Within r2SCAN with HSE06's shift, amorphous Sb27P7Te66 (remark: a learned potential made the glass; this method failed a lab check: Tauc gap, between like materials) is found to have a computed Tauc gap of 0.602 eV.
Within r2SCAN with HSE06's shift, a-GeTeSe (atomic ratio Ge:Te:Se = 30:37:33) (remark: a learned potential made the glass; this method failed a lab check: Tauc gap, between like materials) is found to have a computed Tauc gap of 0.886 eV.